* amorphous InGaZnO_x (In/Ga/Zn molar ratio 3/1/1), In atom (neighbours O at 2.04, 2.11, 2.12, 2.13 and 2.46 Å; nearest metal In at 3.33 Å; 2.45 Å from the defect) at an O vacancy (charge +1; the missing O was bonded to 2 In, 1 Ga and 1 Zn; nearest metals Ga at 1.9 Å, In at 2.4 Å, In at 2.5 Å, Zn at 2.5 Å and In at 3.6 Å): r2SCAN meta-GGA (remark: not checked against measurements; a learned potential made the glass; it may ionize in a larger cell; this method's Ga and In couplings were 30 to 70% too small in two measured radicals; the isotropic part lacks core polarization; this form is never the stable one in HSE06) isotropic ¹¹⁵In hyperfine coupling 193 MHz, principal ¹¹⁵In hyperfine value (smallest in size) 192 MHz, principal ¹¹⁵In hyperfine value (middle in size) 192 MHz, principal ¹¹⁵In hyperfine value (largest in size) 197 MHz
* amorphous InGaZnO_x (In/Ga/Zn molar ratio 3/2/1), In atom (neighbours O at 2.08, 2.09, 2.14, 2.15 and 2.46 Å; H at 2.02 Å; nearest metal In at 3.16 Å; 2.02 Å from the defect) at an O vacancy holding one H (charge 0; as H on metal; the missing O was bonded to 3 In; nearest metals In at 2.0 Å, In at 2.3 Å, In at 2.5 Å, In at 3.0 Å and In at 3.5 Å): LAK on r²SCAN geometries (remark: not checked against measurements; a learned potential made the glass; it may ionize in a larger cell; the isotropic part lacks core polarization; this form is never the stable one in HSE06) isotropic ¹¹⁵In hyperfine coupling 216 MHz, principal ¹¹⁵In hyperfine value (smallest in size) 197 MHz, principal ¹¹⁵In hyperfine value (middle in size) 198 MHz, principal ¹¹⁵In hyperfine value (largest in size) 253 MHz